Task: estimate the ωB97M-V//ωB97X-D3(BJ) result for the gas-phase ion-pair formation e⁻ + TiH(vinyl)3 → TiH(vinyl)2⁺ + C2H3⁻ + e⁻ (remark: not checked against measurements).
Answer: thermochemical threshold at 0 K 8.84 eV

Q: What does r2SCAN give for interstitial In near the interface of amorphous HfO2 on amorphous In3GaZn2O8 (0.5 Å into the amorphous HfO2 from interface 1, bonded to 5 O at charge +3, bonded to 5 O + 1 Zn at charge +1) (remark: one site in one model; one charge is only metastable; includes a wider rearrangement of the stack; the defect moves or rebonds away from this site; not converged with the cell's size; the same calculation in HSE06 missed its lab check)?
A: The trap energy ET − EV for the +3/+1 transition, with respect to the a-In3GaZn2O8 valence band is 1.45 eV.

Q: What does r2SCAN+rVV10 give for the etch step CCl4(g) → CCl3 (on 2 Ga) + Cl (on 1 Ga), where the CCl3 is held only through its Cl, with no bond from its C to the surface (CCl4 breaking its C-Cl bond) on clean GaN(10-10) surface (supercell cross-section 0.99 nm²) (remark: not checked against measurements; a far lower form of the product probably exists; the path was followed in a higher electronic state)?
A: The reaction energy ΔEr (product relative to isolated reactants) is -0.94 eV.

Task: estimate the r2SCAN+rVV10 result for a Cl atom (in ClF2; bonded to 2 F, and to O of the surface) of reacted ClF3 (split into ClF2 (on O and Zn) and F (on Zn)) on hydroxylated wurtzite ZnO(0001), with 5.6 bridging OH per nm² (coverage 0.92 per nm²) (remark: the slab has an unscreened polarization field; other products may be lower).
Answer: minimum bond distance r_min(Cl–F) 1.82 Å, largest bond length d(Cl–F) 1.97 Å, length of the Cl-O bond to the substrate 1.53 Å and Δz above the uppermost heavy atom of the adsorbate-free surface 1.2 Å

Task: estimate the r2SCAN result for the Li interstitial complexed with C incorporated on the O sublattice in β-Ga2O3 [C2/m] (charge -1, on the O site with 4 Ga at 1.87 to 2.07 Å, atom: Li with 3 O at 1.80 to 1.89 Å, 1 C at 2.21 Å and 2 Ga at 2.25 to 2.30 Å, part of the defect).
Answer: ground-state partial charge on lithium from Bader analysis 0.82 e

Task: estimate the r2SCAN result for a Ga atom (bonded to 4 O; 2.70 Å from the defect) at interstitial H (charge -1; as a hydroxyl; nearest metals Zn at 2.5 Å, Ga at 2.7 Å, In at 2.7 Å, Zn at 2.7 Å and In at 2.9 Å) in amorphous In-Ga-Zn oxide (In:Ga:Zn = 3:1:1) (remark: such values missed their lab check; a learned potential made the glass; it may ionize in a larger cell; metals trap two of the electrons, and in HSE06 such forms are almost never as stable as charge +1; the sign means little, as η is near 1).
Answer: quadrupole interaction constant C_Q of the ⁷¹Ga nucleus -11.4 MHz and asymmetry parameter of the nuclear quadrupole interaction 0.99

Q: What does r2SCAN give for an O atom (bonded to 1 In and 2 Ga; 2.87 Å from the defect) at interstitial H (charge +1; as a hydroxyl; nearest metals In at 2.7 Å, In at 2.8 Å, Zn at 2.9 Å, Zn at 2.9 Å and Ga at 3.1 Å) in amorphous InGaZnO_x (In/Ga/Zn molar ratio 1/1/2) (remark: not checked against measurements; a learned potential made the glass; without the cell's charged background, about 0.2 eV higher per unit of positive charge; with the core hole its sign may differ)?
A: The initial-state O 1s core-level binding energy shift relative to the O average in the defect-free film is 0.56 eV and the initial-state oxygen 1s core-electron binding energy minus that of the same atom without the defect is -0.07 eV.

Q: What does ωB97X-D3(BJ) give for the gas-phase ligand exchange Cp2WH2 + BCl3 → Cp2W(H)Cl + BHCl2?
A: The distance between the W and H atoms of the reacting bond in the first reactant is 1.70 Å, the W-H Mayer BO (reacting bond, reactant 1) is 0.90, the first reactant's Hirshfeld charge on tungsten is 0.17 e, the d(B–Cl) of the reacting bond in the second reactant is 1.74 Å, the Mayer bond order of the second reactant's reacting boron–chlorine bond is 1.33 and the charge on the boron centre in the second reactant by Hirshfeld partitioning is 0.16 e.

Q: What does transition-state theory on rev-vdW-DF2//r2SCAN+rVV10 give for the reaction O-TiCl3* + H2O → O-TiCl2(OH)* + HCl (co-reactant's ligand exchange; following O-H* + TiCl4 → O-TiCl3* + HCl; the grafted Ti is bonded to one O and one OH of the surface) on a-HfO2 at a surface coverage of 6.7 OH/nm² (slab area 1.19 nm² per cell) (remark: r2SCAN+rVV10 missed its lab check on barriers; one patch of a glass that a learned potential made; the products lie above the transition state)?
A: The log10 k for the surface reaction of the adsorbed reactant (k in s⁻¹, 300 °C) is 8.4 and the log10 k for the surface reaction of the adsorbed reactant (k in s⁻¹, 400 °C) is 8.9.

Task: estimate the BEEF-vdW on rev-vdW-DF2 geometries result for an ordered monolayer of the carboxylic acid C12H24O3 (R-COOH → RCOO* + ½ H2, R = 11-hydroxyundecyl) on bare Ag(111) (remark: this kind of calculation missed its lab check).
Answer: surface coverage that minimizes the energy per molecule (out of 3.97, 4.63 and 5.56) 4.63 molecules/nm²

Task: estimate the DD-r2SCAN result for Sb incorporated on the Ga sublattice in 3C-GaP (total magnetic moment 1 μB for q = +1 and 0 μB for q = 0) (remark: such barriers missed their lab check, and real ones can be far lower).
Answer: classical hole capture barrier at charge 0 from the configuration coordinate diagram 1.58 eV and hole capture barrier from Marcus theory (initial charge state 0) 1.38 eV

Task: estimate the r2SCAN on HSE06 geometries result for F incorporated on the O sublattice complexed with Al incorporated on the Hf sublattice in HfZrO4 [Pc] (polar orthorhombic phase, Hf and Zr in alternate (001) planes, charge -1, spin 1/2, on the O site with 2 Hf and 1 Zr at a mean 2.11 Å, about C1 symmetry, nucleus: Zr with 7 O at 2.04 to 2.30 Å, 3.55 Å from the atom with the most spin).
Answer: site spin magnetisation (Voronoi-cell integration) 0.008 electrons

Task: estimate the transition-state theory on r2SCAN+rVV10 result for the reaction SiHCl3(g) → SiHCl2* + Cl* (dissociative adsorption; SiHCl2 goes to the Ge atom and Cl to the Ga atom) at the two atoms of one dimer (bare Ge and bare Ga) on H-terminated Ge(001)-(2×1) except at the reaction site (periodic surface cell, 2.56 nm²) (remark: this method missed its lab check on barriers).
Answer: log10(rate/s⁻¹) per free site from the gas at 1 Torr, 300 °C -0.6, log10(rate/s⁻¹) per free site from the gas at 1 Torr, 400 °C -0.3, log10(rate/s⁻¹) per free site from the gas at 1 Torr, 500 °C -0.1, log10 k (s⁻¹) for barrier crossing from the adsorbed state, 300 °C 6.8, log10 k (s⁻¹) for barrier crossing from the adsorbed state, 400 °C 7.6 and log10 k (s⁻¹) for barrier crossing from the adsorbed state, 500 °C 8.2

Q: What does DD-r2SCAN give for the Zr interstitial in c-BAs (in the energetically most favorable arrangement on its migration route) (remark: not checked against measurements)?
A: The relaxation volume in charge state 0 is 29.5 Å^3.

Task: estimate the r2SCAN+rVV10 result for the reaction Al(NMe2)* + F* + Ga(NMe2)3(g) → Al(NMe2)2* + GaF(NMe2)2(g) at a top Al atom (originally bonded to 3 F and 3 O) on fluorinated α-Al2O3 (0001) surface with an F coverage of 10.2 nm⁻² (rebuilt surface, 1.37 nm² simulation cell) (remark: not checked against measurements; the surface has many rebuilt forms, and lower ones may exist).
Answer: reaction energy of the ligand's uptake -0.48 eV

Q: What does HSE06 give for amorphous indium zinc oxide (In:Zn = 1:2 in atomic ratio) with interstitial oxygen (at a site where it rests at charge 0 as a peroxide ion, with O bonded to In at 2.18 Å, In at 2.23 Å, In at 2.32 Å, and O bonded to Zn at 2.02 Å, Zn at 2.05 Å, Zn at 2.27 Å) (remark: a learned potential made the glass; not checked against measurements, and a related check on crystals missed; a single hole may be bound too weakly; one site in one model; a lower form exists; includes a lasting rearrangement of the glass; a lower form of another sort isn't counted)?
A: The transition level ε(-1/-2) measured down from the CBM is 1.09 eV and the transition level ε(-1/-2) measured from the VBM is 0.84 eV.

Task: estimate the r2SCAN+rVV10 result for the ligand transfer F* + PCl3 → Cl* + PFCl2, which hands Cl to a top Li atom (originally bonded to 5 F) on (100) facet of LiF (1.18 nm^2 surface supercell) (remark: not checked against measurements).
Answer: energy of adsorption before the reaction step (negative if bound) -0.44 eV and reaction energy from the separated reactants to the separated products, in the surface's lowest form found -0.01 eV

Task: estimate the r2SCAN result for 3C-SiC (space group F-43m) with 1.56% of the Si atoms replaced by Be (7.6×10²⁰ cm⁻³) (without spin-orbit coupling, r2SCAN cell size and shape kept as before doping, periodically spaced neutral dopants, local point group 3m) (remark: not checked against measurements; another form is close in energy, and other methods may prefer it).
Answer: change in VBM energy due to doping, with the host atom cores as reference 0.082 eV, spectral weight retained by the valence band edge 79 %, Be character of the VBM 2.6 %, Ev(minority spin) − Ev(majority spin) -0.031 eV, shift of the conduction band minimum on doping, referenced to the host atomic cores 0.071 eV and spectral weight retained by the conduction band edge 99 %

Task: estimate the r2SCAN on HSE06 geometries result for Mo incorporated on the Zr sublattice in baddeleyite (ZrO2) (charge +1, spin 1/2, about C1 symmetry, nucleus: Mo with 7 O at 1.88 to 2.31 Å, part of the defect and with the most spin).
Answer: site spin magnetisation (Voronoi-cell integration) 0.808 electrons

Task: estimate the transition-state theory on RPBE//r2SCAN+rVV10 result for the etch step (*O)3Si(NH2) + HF(g) + HF(g) → (*O)3SiF + HF(g) + NH3(g) (HF replacing NH2, with a second HF as the proton's relay) on α-cristobalite SiO2(101) with 4.9 NH2 per nm² (1.63 nm² cell) (remark: r2SCAN+rVV10 missed its lab check on barriers; the surface is metastable, as it has a lower form).
Answer: log₁₀ of the surface reaction rate constant k (s⁻¹) from the adsorbed state at 25 °C -3.5, log₁₀ of the surface reaction rate constant k (s⁻¹) from the adsorbed state at 250 °C 3.7 and log₁₀ of the surface reaction rate constant k (s⁻¹) from the adsorbed state at 600 °C 7.6

Task: estimate the r2SCAN result for interstitial H in a non-crystalline In-Ga-Sn mixed oxide (In:Ga:Sn = 1:1:1 by moles of metal) (per-site values, averaged) (remark: a learned potential made the glass; not checked against measurements; some of its traps are shallow in r2SCAN, and may ionise in a larger cell).
Answer: ΔE(hydride → OH beside 2 trapped e⁻, q = -1) -1.04 eV

Q: What does harmonic transition-state theory on rev-vdW-DF2 give for Ir(CH2CHCH2)(CO)3* + H* → Ir(CO)3* + CH3CHCH2* on the Si-terminated IrSi(011) surface (b < a < c) (remark: this method missed its lab check on barriers; a lower path, on which other bonds change too, may exist; a much lower path may exist)?
A: The log₁₀(k1/s⁻¹), forward step, per site with θ = 1 for each adsorbed reactant, T = 200 °C is 1.4, the log₁₀(k1/s⁻¹), forward step, per site with θ = 1 for each adsorbed reactant, T = 300 °C is 3.8, the log₁₀(k1/s⁻¹), forward step, per site with θ = 1 for each adsorbed reactant, T = 400 °C is 5.6 and the log10 of the reverse reaction rate per site in s⁻¹ at unit coverages and 300 °C is -3.6.

Q: What does PBE0-D3(BJ)//ωB97X-D3(BJ) give for Rh(Me-amd)(CO)2 + Cl → Rh(CH3NC(CH2)NCH3)(CO)2 + HCl in the gas phase (Me-amd: N,N'-dimethylacetamidinate) (remark: the same calculation in ωB97M-V missed its lab check on activation energies; the saddle lies below the separated products)?
A: The activation enthalpy at 298 K relative to the separated reactants on the doublet surface is -47.0 kJ/mol.

Q: What does TASK on r2SCAN geometries give for MgZnO2 (Pmc21) with Ce on 6.25% of the Zn sites (1.3×10²¹ cm⁻³) (ordered alloy, periodic array of neutral dopants, at the undoped r2SCAN lattice, no spin-orbit coupling) (remark: not checked against measurements)?
A: The mean energy of the third-lowest majority-spin Ce f level in the conduction band (above the valence band edge) is 5.30 eV, the bottom of the third-lowest majority-spin Ce f level in the conduction band (above the valence band edge) is 4.99 eV, the top of the third-lowest majority-spin Ce f level in the conduction band (above the valence band edge) is 5.74 eV, the filling of the third-lowest majority-spin Ce f level in the conduction band is 0.0 % and the share on Ce of the third-lowest majority-spin Ce f level in the conduction band is 93 %.